First-principles data

crystal	space group	case	functional	remark	result
ZrHf2B6	P6/mmm, no. 191	-	r2SCAN+D3(BJ)-ATM	-	volume 9.9 Å³ per atom
La2O2Te	I4/mmm	+1.5% uniaxial strain along [110]	r2SCAN	-	mean transverse strain -0.380 %
SnSi6C7	I-4m2	-	r2SCAN	-	formation energy -0.14 eV per atom
Cu2AlInSeSTe2	P1, no. 1	-	r2SCAN+D4	doubtful: it includes the strain energy of another functional's geometry	formation energy -0.52 eV per atom
CuCl3	C2/m, no. 12	under uniaxial strain of -2.4% in the [001] direction	r2SCAN+D4	-	net magnetic moment 0.00 μB per atom
Ga3AlP4	P-4m2, no. 115	under biaxial strain of -0.75% in the (001) plane	GFN1-xTB (tight binding)	-	energy relative to the unstrained cell 0.809 meV/atom; mean in-plane stress, positive in tension -0.792 GPa
TiP2O6F2	P-3m1, no. 164	under biaxial strain of -0.75% in the (0001) plane	SevenNet-l3i5+D3(BJ) (machine-learned potential)	-	energy relative to the unstrained cell 1.048 meV/atom; mean in-plane stress, positive in tension -1.720 GPa
PbGe2	P-3m1, no. 164	-	PBEsol	-	bulk modulus 47 GPa